Calculated properties

compound & space group & system & functional & remark & result \\
\hline
Ti2WMoTe8 & P-6m2 & neutral Te-on-W antisite, 48-atom cell, from the pure elements & DFT-LDA & doubtful: it includes the strain energy of another functional's geometry & formation enthalpy 2.07 eV \\
MgCdHg$_{2}$S$_{4}$ & I$\bar{4}$2m & - & PET-OMAD-S (machine-learned potential) & - & E$_{f}$ -0.60 eV atom⁻¹ \\
Ba$_{3}$As & R$\bar{3}$m & - & DFT (PBEsol) & - & C$_{44}$ 1.08 GPa \\
Sr$_{2}$Pd$_{4}$As$_{3}$ & C2 & neutral B$_{i}$ defect, supercell of 36 atoms & DFT (r2SCAN) & doubtful & D(E) averaged from about 0.4 eV below to about 0.4 eV above E$_{F}$ 0.364 states/eV per atom \\
Ca$_{2}$Ni(010) & Pnma & 3.9 Å thick film & MACE-MPA-0 (machine-learned potential) & - & surface energy γ 0.62 J m-2 \\
Ba2MgAl7 & P-4m2 & Ag substituting for Mg, 1 in 4 & PET-OMat-S (machine-learned potential) & - & ΔE$_{sub}$ -0.30 eV \\
Ta3Cu2 & I4/mmm & - & PET-OMAD-S (machine-learned potential) & - & Voigt–Reuss–Hill shear modulus 50.27 GPa; Hill-averaged Young's modulus 137.8 GPa; C$_{11}$ 211.9 GPa; C$_{12}$ 186.7 GPa; C$_{13}$ 127.1 GPa; C$_{33}$ 293.8 GPa \\
Pt3TeS5 & Cm & sheet, 2 layers & OFR2 & doubtful & IP 4.74 eV \\
Zr$_{2}$ZnN & Cmcm & - & DFT (PBEsol) & - & atomic volume 15.2 Å3/atom \\
MgCd$_{2}$Hg$_{4}$Te$_{7}$ & P1 & Al$_{Hg}$ defect (site 2 of 4), 1 of 8 replaced & r2SCAN-L & doubtful & ΔE$_{sub}$ -0.34 eV \\
BaMgBiH & P4/nmm & - & DFT (PBEsol) & - & calculated min. direct gap 0.776 eV \\
TiNbWAl(110) & F$\bar{4}$3m & 9.0 Å thick film & DFT-LDA & - & electron work function 4.33 eV \\
FeCoNi$_{4}$ & Pm & - & hybrid DFT (HSE06) & - & calculated bandgap 0.00 eV \\
SrReO$_{3}$ & C2/m & Nb$_{Re}$ defect, 1 of 6 replaced & mTASK & - & net spin magnetization integrated over the cell 2.003 μ_B; largest single-site spin moment (m$_{max}$) 1.314 μ_B \\
Cr$_{2}$Ti$_{2}$WC$_{5}$ & R$\bar{3}$m & Mo$_{W}$ defect, 1 of 4 replaced & DFT (r2SCAN) & - & ΔE$_{sub}$ -0.11 eV \\
MgScCuZn & F$\bar{4}$3m & - & DFT (PBEsol) & - & D(E) averaged from about 0.2 eV below to about 0.2 eV above E$_{F}$ 0.529 states/eV per atom; mean Fermi speed 5.310 10⁵ m/s; Voigt–Reuss–Hill shear modulus 45.40 GPa; Hill-averaged Young's modulus 114.9 GPa; C$_{11}$ 114.2 GPa; C$_{12}$ 65.04 GPa \\
BaGe$_{7}$P$_{12}$ & R$\bar{3}$ & - & hybrid DFT (HSE06) & - & E$_{f}$ -0.21 eV atom⁻¹ \\
CuC$_{4}$N$_{2}$H$_{4}$Cl$_{2}$ & - & neutral C$_{N}$ defect in a sheet, supercell of 26 atoms & hybrid DFT (HSE06) & - & electron affinity 4.47 eV \\
MgZn$_{3}$STe$_{3}$ & Amm2 & neutral V$_{Mg}$ defect, supercell of 32 atoms & hybrid DFT (HSE06) & - & calculated max. energy gap near E$_{F}$ 0.756 eV; calculated energy of the lowest unoccupied state relative to the highest occupied state 0.000 eV; net spin magnetization integrated over the cell 2 μ_B; largest single-site spin moment (m$_{max}$) 0.270 μ_B \\
irarsite (IrAsS) & P2$_{1}$3 & - & hybrid DFT (HSE06) & - & Voigt–Reuss–Hill shear modulus 128.7 GPa; Hill-averaged Young's modulus 315.4 GPa; C$_{11}$ 421.3 GPa; C$_{12}$ 76.58 GPa; C$_{44}$ 105.7 GPa; Poisson's ratio (Hill) 0.226 \\
In6PAs2Sb3 & Cm & neutral In vacancy (site 4 of 6), 24-atom cell, from the pure elements & optB86b-vdW & doubtful: it includes the strain energy of another functional's geometry & formation enthalpy 2.57 eV \\
ReFe & Pmma & - & MS-PBEl & - & calculated bandgap 0.00 eV \\
Y$_{4}$Zr$_{3}$O$_{12}$ & P$\bar{1}$ & substitutional vanadium impurity at the Zr site (site 2 of 2), 1 of 6 replaced & DFT (PBEsol) & - & ΔE$_{sub}$ 4.10 eV \\
VMoFe$_{2}$(110) & P4/mmm & 5.8 Å thick film & DFT (r2SCAN) & doubtful & electron work function 4.55 eV \\
GaAlAs$_{2}$(11$\bar{2}$0) & P$\bar{3}$m1 & 11.2 Å thick film & hybrid DFT (HSE06) & - & calculated bandgap 0.00 eV \\
Sr$_{3}$Si$_{2}$As$_{4}$ & C2/c & - & DFT-LDA & - & calculated min. direct gap 0.933 eV \\
Ba$_{2}$Pt$_{3}$CuGe$_{4}$ & C222 & Al$_{Pt}$ defect (4-fold site), 1 of 9 replaced & DFT (PBEsol) & - & D(E) averaged from about 0.4 eV below to about 0.4 eV above E$_{F}$ 0.484 states/eV per atom \\
Ag$_{2}$Cr$_{2}$TiSe$_{6}$(10$\bar{1}$0) & P$\bar{3}$1m & 10.8 Å thick film & DFT (PBEsol) & - & net magnetization 0.55 μB per atom \\
Mg$_{2}$AuAg(110) & Fm$\bar{3}$m & 4.6 Å thick film & hybrid DFT (HSE06) & doubtful: it includes the strain energy of another functional's geometry & surface energy γ 0.87 J m-2 \\
C14 TaCo$_{2}$ & P6$_{3}$/mmc & Mn$_{Co}$ defect (site 1 of 2), 1 of 24 replaced & r2SCAN+rVV10 & doubtful: it includes the strain energy of another functional's geometry & ΔE$_{sub}$ -0.05 eV \\
NbMnAu$_{2}$ & P4/mmm & neutral Au$_{Mn}$ defect, relative to the pure elements, supercell of 32 atoms & SevenNet-l3i5 (machine-learned potential) & - & formation enthalpy -1.56 eV \\
antiperovskite Fe$_{3}$PtN & - & C$_{N}$ defect, 12.5% C doping & DFT (PBEsol) & - & unit-cell parameter a 3.799 Å; average nearest-neighbor distance at the 6-coordinate dopant site 1.897 Å; change in cell volume per atom 0.105 % \\